{"compound": "Au6 Ga1 Nb1", "space_group": "P4/mmm, no. 123", "method": "DFT (PBEsol)", "density ρ [g/cm^3]": 16.40, "average nearest-neighbor distance [Å]": 2.836, "cell parameter a [Å]": 4.261, "c [Å]": 7.497, "average distance from the Au site to its 12 nearest neighbors [Å]": 2.896}
{"compound": "La2Pb2SO3Cl2", "space_group": "Pm", "method": "DFT (PBEsol)", "remark": "doubtful", "directional harmonic mean hole mass ⟨1/m_h*⟩⁻¹ [mₑ]": 4.545}
{"compound": "hexagonal InGaO3", "system": "-1.5% strain applied along the [11-20] axis", "method": "DFT (PBEsol)", "min. optical phonon freq. at Γ (imag. as negative) [1/cm]": 81.56, "mean high-frequency relative permittivity": 4.585, "n_∞ (orientational average)": 2.141}
{"compound": "Al3 As2 B3 P4", "space_group": "P3m1, no. 156", "method": "DFT-LDA", "remark": "doubtful: the gap is so narrow that the bands may be crossed or inverted", "calculated minimum direct energy gap [eV]": 0.708}
{"compound": "LaPbSOCl", "space_group": "Pm", "method": "HSE06 hybrid DFT", "Γ-point frequency of the computational cell's topmost phonon branch [1/cm]": 436.7}
{"compound": "Mg1 Pd3", "space_group": "R-3m, no. 166", "method": "HSE06 hybrid DFT", "density of states within about 0.4 eV of the Fermi energy [states/eV per atom]": 0.604, "Γ-point frequency of the computational cell's topmost phonon branch [1/cm]": 246.8}
{"compound": "H6 Rb3 Rh1", "space_group": "Fm-3m, no. 225", "system": "-1.6% strain applied along the [110] axis", "method": "DFT (PBEsol)", "remark": "without LO-TO splitting", "highest optical phonon frequency at Γ [1/cm]": 1945}
{"compound": "Ti4S2Se5Te", "space_group": "P3m1", "method": "DFT-LDA", "heat of formation [eV/atom]": -1.2}
{"compound": "Al3 Cu2 W3", "space_group": "P3m1, no. 156", "method": "DFT (PBEsol)", "remark": "without LO-TO splitting", "highest optical phonon frequency at Γ [1/cm]": 359}
{"compound": "ordered Ga0.4Al0.6N", "space_group": "R3m, no. 160", "system": "biaxial ε_∥ = -1.2%, (0001) plane", "method": "r2SCAN meta-GGA", "min. optical phonon freq. at Γ (imag. as negative) [1/cm]": 98.47, "isotropic average of the lattice thermal conductivity tensor at room temperature [W/(m K)]": 147.2, "κ_lat ⊥ c at room temperature [W/(m K)]": 178.3, "average lattice thermal conductivity of the isotopically pure crystal at room temperature [W/(m K)]": 158.5}
{"compound": "Al1 Au1 Ta1", "space_group": "P4/nmm, no. 129", "method": "DFT (PBEsol)", "electrical resistivity at 300 K [μΩ·cm]": 28}
{"compound": "Rh1 S2 Te1", "space_group": "C2/m, no. 12", "system": "biaxial ε_∥ = +0.8%, (001) plane", "method": "HISS", "calculated bandgap [eV]": 0.0}
{"compound": "SrLaO4", "space_group": "Cm", "system": "+2.25% biaxial strain in the (100) plane, other dimensions held", "method": "DFT (PBEsol)", "remark": "doubtful: the average over energy may be far from the value at the Fermi level itself, and can even change the other way", "density of states within about 0.2 eV of the Fermi energy [states/eV per atom]": 1.101}
{"compound": "Ti2Mo2S5Te3", "space_group": "P3m1", "system": "+0.75% uniaxial strain along [1-100]", "method": "r2SCAN+D3(BJ)", "min. optical phonon freq. at Γ (imag. as negative) [1/cm]": 16.10}
{"compound": "Bi1 S4 Sb3 Sc4", "space_group": "I4mm, no. 107", "method": "PET-OMat-S (machine-learned potential)", "heat of formation [eV/atom]": -1.2}
{"compound": "Cu1 Hf1 Mn1 Rh1", "space_group": "F-43m, no. 216", "method": "HSE06 hybrid DFT", "min. optical phonon freq. at Γ (imag. as negative) [1/cm]": 125.0}
{"compound": "SnZnO2", "space_group": "P63mc", "method": "SCAN+rVV10", "heat of formation [eV/atom]": -1.3}
{"compound": "CuPt-ordered GaP0.5As0.5", "system": "(0001) in-plane biaxial strain of +1%, no out-of-plane cell relaxation", "method": "TPSSh", "calculated minimum direct energy gap [eV]": 1.615, "measured": "GaP0.5As0.5 (alloy, F-43m): smallest direct gap 2.04 eV (polycrystal, 1e+17 carriers per cm³, 300 K, electroreflectance)"}
{"compound": "B2 NiAl", "space_group": "Pm-3m, no. 221", "system": "+1% strain applied along the [110] axis", "method": "mBEEF", "calculated bandgap [eV]": 0.0, "measured": "unstrained NiAl (CsCl structure, Pm-3m): band gap 0 eV (metallic, no gap)"}
{"compound": "Al2 As6 Ga1 In3", "space_group": "P-4m2, no. 115", "system": "cell parameters taken from In3GaAl2Sb6", "method": "PBE0+SOC", "remark": "doubtful: the k-mesh, or the interpolation on it, may be too coarse", "calculated minimum direct energy gap [eV]": 0.583}
{"compound": "Cs2AgBiCl6 double perovskite", "space_group": "Fm-3m", "system": "-2.4% biaxial strain in the (001) plane", "method": "rev-vdW-DF2", "calculated minimum direct energy gap [eV]": 2.632}
{"compound": "ordered In0.5Ga0.5P0.5Sb0.5", "space_group": "Pmm2, no. 25", "system": "biaxial ε_∥ = +1%, (100) plane", "method": "HSE12", "calculated bandgap [eV]": 0.4}
{"compound": "Nb2Cr3Co", "space_group": "R-3m", "method": "r2SCAN meta-GGA", "single-crystal elastic constant C33 [GPa]": 386.7, "single-crystal elastic constant C44 [GPa]": 59.40, "Poisson's ratio (Hill)": 0.372, "longitudinal sound velocity v_l (polycrystalline) [km s⁻¹]": 6.325, "shear sound speed (polycrystalline) [km s⁻¹]": 2.852, "elastic Debye temperature θ_D [K]": 403.3}
{"compound": "Al1 In2 Sb3", "space_group": "I-4m2, no. 119", "system": "cell parameters taken from In2GaSb3", "method": "DFT-LDA", "remark": "doubtful: a control may not isolate what it is meant to, or may not be quite as described", "calculated bandgap [eV]": 0.3}